Calculated properties

According to r²SCAN+rVV10, CCl4 adsorbed on the α-cristobalite SiO2 (101) surface (4.9 single silanols nm⁻²) (associative (non-dissociative) adsorption at 0.61 nm⁻²) (remark: this method missed its lab check) has an adsorption energy E_ads (negative = exothermic) of -0.42 eV. At the rev-vdW-DF2 level, Ir(CH2CHCH2)(CO)3 adsorbed on Ir(111) (remark: this method missed its lab check; a bond is so stretched that an adsorbate may be little more than its pieces; a ligand is bound by another atom than usual; some starts fell apart, so it may be short-lived) shows an E_ads (negative if bound) of -3.91 eV and a formation energy relative to Ir(s), CH4(g), H2O(g) and H2(g) of 5.79 eV. According to HSE06-D3//r²SCAN+rVV10, CF4 on Cl-terminated Si0.5Ge0.5(100)-(2×1), with one Cl per dimer atom (associative (non-dissociative) adsorption at 0.82 nm⁻²) (remark: not checked against measurements; one random arrangement of the alloy) has an adsorption energy E_ads (negative = exothermic) of -0.10 eV. At the ωB97M-V//r²SCAN+rVV10 level, SiH2I2 on an a-InGaZnO4 surface with an OH density of 6.9 nm⁻² (associative (non-dissociative) adsorption at 0.86 nm⁻²) (remark: not checked against measurements; one small patch, and a learned potential made the glass; the surface is metastable, as it has a lower form; at best metastable, as a reacted form is lower in r2SCAN+rVV10) shows an adsorption energy E_ads (negative = exothermic) of -0.91 eV. According to r²SCAN+rVV10, SO2 on clean monoclinic ZrO2(-111) (associative (non-dissociative) adsorption at 0.75 nm⁻²) (remark: not checked against measurements) has an adsorption energy E_ads (negative = exothermic) of -2.38 eV. At the r²SCAN+rVV10//rev-vdW-DF2 level, CH3F adsorption on Ni-terminated δ-Ni2Si(100), axes ordered b < a < c (remark: the same calculation in rev-vdW-DF2 missed its lab check) shows an E_ads (negative if bound) of -0.50 eV and a ΔEf (vs. CH4(g), HF(g), H2(g)) of 0.70 eV. At the RPBE-D3//r²SCAN+rVV10 level, Ta(NtBu)(NEt2)3 adsorbed on fluorinated monoclinic HfO2(-111), with 18.3 F per nm² (associative (non-dissociative) adsorption at 0.57 nm⁻²) (remark: not checked against measurements; the surface is metastable, as it has a lower form; a bond of the surface opens) shows an adsorption energy E_ads (negative = exothermic) of -1.92 eV. According to r²SCAN+rVV10//rev-vdW-DF2, Ru(C2H5)Cp(CO)2 adsorbed on Ru(0001) (remark: the same calculation in rev-vdW-DF2 missed its lab check) has an E_ads (negative if bound) of -3.31 eV and a formation energy relative to Ru(s), CH4(g), H2O(g) and H2(g) of 9.23 eV. According to vdW-DF2, HF adsorbed on Mo(110), with half a layer of O in threefold hollows (2×1) (coverage 0.89 per nm², intact) (remark: not checked against measurements; at best metastable, as a reacted form is lower in r2SCAN+rVV10) has an adsorption energy E_ads (negative = exothermic) of -0.36 eV. According to optB88-vdW//rev-vdW-DF2, Si2H6 on the (111) surface of rhodium precovered with 9.9 silicon atoms per nm² (A = 1.01 nm²) (remark: the same calculation in rev-vdW-DF2 missed its lab check on clean surfaces) has an E_ads (negative if bound) of -0.46 eV. At the rev-vdW-DF2//r²SCAN+rVV10 level, SiH2(NHtBu)2 adsorbed on bare Si(100), with buckled dimers (p(2×2)) (associative (non-dissociative) adsorption at 0.42 nm⁻²) (remark: the same calculation in r2SCAN+rVV10 missed its lab check; at best metastable, as a reacted form is lower in r2SCAN+rVV10) shows an adsorption energy E_ads (negative = exothermic) of -1.72 eV. At the r²SCAN+rVV10//rev-vdW-DF2 level, adsorbed SiClI3 on Co/Si-terminated CoSi(100) (remark: the same calculation in rev-vdW-DF2 missed its lab check; an adsorbate has partly split; the slab's lower magnetic state isn't used) shows an E_ads (negative if bound) of -3.05 eV and a reaction energy of formation from gaseous HCl, SiH4, HI and H2 of -5.91 eV.